DFT-r2SCAN gives SrY3Fe (Pm-3m) a wavelength (dip in reflectance) of 520 nm and a reflectance (dip in reflectance) of 46 %.
r2SCAN+U+rVV10 predicts that Zn2CoBr6 (Ibam) has a net magnetic moment of 0.00 μB/atom.
DFT-r2SCAN gives Pd8Pt2In (C2/m) a width of hyperbolic range of 0.00 eV and a mean interband ε2 from 800 to 2500 nm of 62.
r2SCAN+U predicts that MgCr2O(PO4)2 (Pnma) has an electron density of states mass of 7.3 m_e, an effective density of conduction states at 300 K of 4.9e+20 per cm³, a distance to the next conduction band of its spin of 0.00 eV, a distance to the conduction bottom of the other spin of 0.62 eV, a hole mass of 8.1 m_e and a hole density of states mass of 9.2 m_e.
r2SCAN+rVV10 predicts that Rb3AuSe2 (R-3c) has a field gradient Vzz (Rb) of 3.15 ×10²¹ V/m², a field gradient's asymmetry (Rb) of 0.56, a quadrupole coupling size (Rb) of 10.2 MHz, a highest NQR line (Rb) of 5.34 MHz, a field gradient Vzz (Se) of 23.2 ×10²¹ V/m² and a field gradient's asymmetry (Se) of 0.00.
r2SCAN+U predicts that FrUBr6 (R-3m) has a net magnetic moment of 0.00 μB/atom.
DFT-r2SCAN predicts that Zr6Ru7Al16 (Fm-3m) has a mean Bader charge (Zr) of 1.31 e, a mean Bader charge (Ru) of -4.33 e and a mean Bader charge (Al) of 1.41 e.
DFT-r2SCAN predicts that Y2Ir4CuP3 (P-4m2) has a colour CIELAB (L*) of 75, a colour CIELAB (a*) of 0.00, a colour CIELAB (b*) of 1 and a colour CIELAB (C*) of 1.
DFT-r2SCAN predicts that Ca3AgC (P-1) has a nearest neighbours (C–C) of 1.29 Å, a nearest neighbours (Ca–C) of 2.46 Å and a nearest neighbours (Ca–Ag) of 3.03 Å.
DFT-r2SCAN gives Ca2AgScSe4 (P2/m) a mean electron effective mass of 0.62 m_e.
DFT-r2SCAN gives Zr5Al3C (P63/mcm) (remark: metallic, and in good metals electrons carry most of the heat) an electronic thermal conductivity by Wiedemann Franz at 300 K of 7.1 W/(m K), a bulk over shear modulus of 1.59, a longitudinal sound speed of 6.09 km/s, a transverse sound speed of 3.56 km/s, a mean sound speed of 3.95 km/s, a Debye temperature of 442 K and a minimum lattice thermal conductivity of 1.0 W/(m K).
DFT-r2SCAN gives Ca2TaN3 (Cmc21) a mean Bader basin volume (Ca) of 13.2 Å³, a mean Bader basin volume (Ta) of 12.4 Å³ and a mean Bader basin volume (N) of 19.5 Å³.
r2SCAN+rVV10 predicts that C6H6CuN2O4 (C2/c) has an elastic constant (C11) of 29.9 GPa, an elastic constant (C12) of 18.3 GPa, an elastic constant (C13) of 26.6 GPa, an elastic constant (C22) of 46.5 GPa, an elastic constant (C23) of 28.2 GPa and an elastic constant (C33) of 47.9 GPa.
r2SCAN+U gives Ba2CuMo2F14 (C2/c) a net magnetic moment of 0.16 μB/atom.
DFT-r2SCAN predicts that Ba7La (Fm-3m) has a bulk modulus of 9 GPa.
DFT-r2SCAN predicts that HfP2O7 (Pa-3) has an elastic constant (C11) of 250 GPa, an elastic constant (C12) of 86.4 GPa and an elastic constant (C44) of 41.2 GPa.